First-principles data

[r2SCAN] Sc3Pd4Al2 [P-3m1]: C_abs/V of a small sphere in water (400–700 nm) = 22 μm²/μm³, C_abs/V of a small sphere in water (700–1350 nm) = 5.7 μm²/μm³
[r2SCAN] Pt₈Y₂As [Amm2]: C_abs/V of a small sphere in water (400–700 nm) = 16 μm²/μm³, C_abs/V of a small sphere in water (700–1350 nm) = 3.9 μm²/μm³
[r2SCAN] Ti₄SiN₃ [P6₃/mmc]: C_abs/V of a small sphere in water (400–700 nm) = 23 μm²/μm³, C_abs/V of a small sphere in water (700–1350 nm) = 4.0 μm²/μm³
[r2SCAN] AgAu5Si [P4/mmm]: C_abs/V of a small sphere in water (400–700 nm) = 24 μm²/μm³, C_abs/V of a small sphere in water (700–1350 nm) = 2.9 μm²/μm³